Simulation summary

r2SCAN with independent particles and HSE06's gap, at long wavelengths predicts that Ca3PbSe4 in Pmmm (gap: HSE06, wavelength: 589, thickness: 500) has a long-wavelength refractive index (IPA) of 2.61 and a static birefringence Δn (IPA) of 0.232.

r2SCAN+U with independent particles and HSE06's gap, at long wavelengths gives MgMo₂O₄ in #227 (gap: HSE06, wavelength: 589, thickness: 500) a long-wavelength refractive index (IPA) of 2.20 and a static birefringence Δn (IPA) of 0.011.

r2SCAN with independent particles and HSE06's gap, at long wavelengths gives YVO₄ in #141 (gap: HSE06, wavelength: 589, thickness: 500) a long-wavelength refractive index (IPA) of 2.03 and a static birefringence Δn (IPA) of 0.167. In the lab, it shows a refractive index of 1.97 (at 800 nm) and a size of the birefringence of 0.2268 (single crystal, at 589 nm, positive uniaxial).

r2SCAN with independent particles and HSE06's gap, at long wavelengths predicts that Mn₃Ge₅Br₁₆ in #8 (gap: HSE06, wavelength: 589, thickness: 500) has a long-wavelength refractive index (IPA) of 2.11 and a static birefringence Δn (IPA) of 0.050.

r2SCAN with independent particles and HSE06's gap, at long wavelengths predicts that BiO(CH₄N₂)(CH₄PO₃N₂)(CH₅PO₃N₂)₂(OH)₂ in #1 (gap: HSE06, wavelength: 589, thickness: 500) has a long-wavelength refractive index (IPA) of 1.69 and a static birefringence Δn (IPA) of 0.221.

r2SCAN with independent particles and HSE06's gap, at long wavelengths predicts that Cs₂SiS₃ in #12 (gap: HSE06, wavelength: 589, thickness: 500) has a long-wavelength refractive index (IPA) of 1.88 and a static birefringence Δn (IPA) of 0.086.

r2SCAN+D4 with independent particles and HSE06's gap, at long wavelengths gives TiGe₁₆Si₁₅S₄₈ in #1 (gap: HSE06, wavelength: 589, thickness: 500) a long-wavelength refractive index (IPA) of 2.46 and a static birefringence Δn (IPA) of 0.151.

r2SCAN with independent particles and HSE06's gap, at long wavelengths gives Hg3Cd8SnS12 in P1 (gap: HSE06, wavelength: 589, thickness: 500) a long-wavelength refractive index (IPA) of 2.52 and a static birefringence Δn (IPA) of 0.060.

r2SCAN+rVV10 with independent particles and HSE06's gap, at long wavelengths gives wurtzite-stannite Cu₂MgSiSe₄ (gap: HSE06, wavelength: 589, thickness: 500) a long-wavelength refractive index (IPA) of 2.57 and a static birefringence Δn (IPA) of 0.073.

r2SCAN with independent particles and HSE06's gap, at long wavelengths predicts that Al₄Ge₂O₈(OH)F₃ in #7 (gap: HSE06, wavelength: 589, thickness: 500) has a long-wavelength refractive index (IPA) of 1.64 and a static birefringence Δn (IPA) of 0.008.

r2SCAN with independent particles and HSE06's gap, at long wavelengths gives In₄AsP₃ in #38 (gap: HSE06, wavelength: 589, thickness: 500) a long-wavelength refractive index (IPA) of 3.12 and a static birefringence Δn (IPA) of 0.005.

r2SCAN with independent particles and HSE06's gap, at long wavelengths predicts that BaMgPF in #129 (gap: HSE06, wavelength: 415, thickness: 500) has a long-wavelength refractive index (IPA) of 2.32 and a static birefringence Δn (IPA) of 0.069.

r2SCAN+rVV10 with independent particles and HSE06's gap, at long wavelengths gives La2N2S in C2/c (gap: HSE06, wavelength: 589, thickness: 500) a long-wavelength refractive index (IPA) of 2.83 and a static birefringence Δn (IPA) of 0.144.